Simulation summary

[HSE06 hybrid DFT] Al1 In2 N3 (Cmc2_1): calculated band gap Eg = 2.06 eV
[r2SCAN+rVV10] C20H36N4O10 (P-1): average C Bader charge = 0.53 e, average H Bader charge = 0.21 e, average O Bader charge = -1.26 e, average N Bader charge = -1.36 e
[r2SCAN meta-GGA] As2 O8 Ra3 (R-3m): atomic volume = 16.9 Å3/atom
[r2SCAN meta-GGA] PdPt9Sb2 (P4/mmm): compression modulus = 211 GPa
[r2SCAN meta-GGA] Ag2 Ge4 Y3 (C2/m): density of electronic states at εF = 0.31 per eV per atom
[r2SCAN meta-GGA] CaPd3As (Imma): average Ca Bader charge = 1.43 e, average Pd Bader charge = -0.40 e, average As Bader charge = -0.23 e
[r2SCAN meta-GGA] As1 S1 Sc1 (P4/nmm): ΔHf = -1.51 eV atom⁻¹
[r2SCAN+U] K4MnO4 (P-1): mean Bader atomic volume of potassium = 20.0 Å3, mean Bader atomic volume of manganese = 9.5 Å3, mean Bader atomic volume of oxygen = 18.3 Å3